Simulation summary

HSE06 hybrid DFT gives nickel phosphorus triselenide (space group C2/m) (biaxial ε∥ = +3.6%, (001) plane) (remark: not the ground state) a highest spin magnetic moment among all atomic sites of 1.526 Bohr magnetons. DFT (PBEsol) predicts that Ti₂IrAg intermetallic (space group P4/mmm) has a softest optical mode frequency at q = 0 (negative if unstable) of -90.00 cm⁻¹. DFT (PBEsol) gives AlGaTe5 (space group I-4) a total (electronic + ionic) dielectric constant of 23.2. AM05 gives ordered Ba₀.₅Sr₀.₅TiO₃ (space group Fm3̄m) an atomic volume of 12.3 Å³ per atom. DFT (PBEsol) predicts that LaCuGa₆ intermetallic (space group P4/mmm) (same cell size and shape as LaAgGa₆) has an intrinsic resistivity at 300 K of 19.9 μΩ·cm. DFT (PBEsol) predicts that the tin hafnium oxide SnHfO₃ (space group P2₁/m) has a conduction-band effective mass of 1.05 m_e. DFT (PBEsol) predicts that TiCo2Ni (space group P4/mmm) has a density of states within about 0.2 eV of the Fermi energy of 0.934 states/eV per atom, a mean Fermi speed of 2.384 10⁵ m/s, an electron spin polarization in an energy window around EF of -53.96 %, a Hill shear modulus of 108.2 GPa, an E_Hill of 278.2 GPa and an elastic constant C11 of 309.1 GPa. DFT (PBEsol) predicts that Mg₄IrCu intermetallic (space group I422) (external pressure of 10 GPa) (remark: without LO-TO splitting) has a maximum zone-center phonon frequency (no LO-TO splitting) of 353 cm⁻¹. PET-OMat-S (machine-learned potential) predicts that the strontium silver aluminum germanide SrAg₂AlGe (space group Imm2) has a softest optical mode frequency at q = 0 (negative if unstable) of 59.81 cm⁻¹. DFT (PBEsol) gives LaTiPt₂Al intermetallic (space group I4̄m2) (same cell size and shape as SrTiPt₂Al) a phonon-limited in-plane resistivity ρab at 300 K of 59.48 μΩ·cm, a phonon-limited electrical resistivity ρc at 300 K of 242.7 μΩ·cm, an electron-phonon interaction constant lambda of 0.552 and an electron mean free path at 300 K of 2.288 nm. r2SCANh gives ordered W₀.₂₅Mo₀.₇₅Se₂ (space group P6̄m2) (ε_[112̄0] = +0.75%, uniaxial) a theoretical minimum vertical band gap of 1.714 eV. DFT (PBEsol) gives V2AlO (space group P63/mmc) an enthalpy of formation of -1.09 eV per atom. DFT (PBEsol) predicts that the lanthanum carbide La₃C (space group R3̄m) has a Debye characteristic temperature from elastic data of 150.2 K. r2SCAN meta-GGA predicts that the rubidium aluminum indium iodide RbAlIn₂I₆ (space group R3) has a D_calc of 4.100 g cm⁻³, a ⟨dNN⟩ of 2.994 Å, a cell parameter a of 8.534 Å, a unit-cell edge length c of 21.26 Å and an average nearest-neighbor distance at the 6-coordinate Al site of 2.787 Å. r2SCAN+SOC predicts that Ag₅In intermetallic (space group P4/mmm) has an atomic volume of 18.2 Å³ per atom. HSE06 hybrid DFT predicts that ordered Cs₀.₅Rb₀.₅SrP (space group P4mm) has a D_calc of 3.292 g cm⁻³, a ⟨dNN⟩ of 3.184 Å, a cell parameter a of 5.373 Å, a unit-cell edge length c of 7.958 Å and an average nearest-neighbor distance at the 5-coordinate P site of 3.134 Å.